DFT results

According to harmonic transition-state theory on r2SCAN+rVV10//rev-vdW-DF2, the reaction RuCp2* → Ru(Cp)* + (Cp)* on Ru(0001) precovered with 10.1 O per nm² (surface cell area 1.59 nm²) (remark: the same calculation in rev-vdW-DF2 missed its lab check on clean surfaces' barriers; includes a transfer of charge that depends on the cell, and is probably overstated; DFT didn't follow the whole path; may be too fast, as any rise to the separated fragments isn't counted) has a log10 kf(200 °C) in s⁻¹ of -6.1, a log10 kf(300 °C) in s⁻¹ of -2.8 and a log10 kf(400 °C) in s⁻¹ of -0.5. At the harmonic transition-state theory on RPBE//rev-vdW-DF2 level, the surface reaction MoO(OH)I2_ads → MoO2I2_ads + H_ads on single-crystal Mo(110) shows a log10 kf(200 °C) in s⁻¹ of 8.6, a log10 kf(300 °C) in s⁻¹ of 9.3, a log10 kf(400 °C) in s⁻¹ of 9.8 and a log10 of the reverse rate coefficient in s⁻¹ per surface site at 300 °C, for unit coverages of the reacting species of -0.4.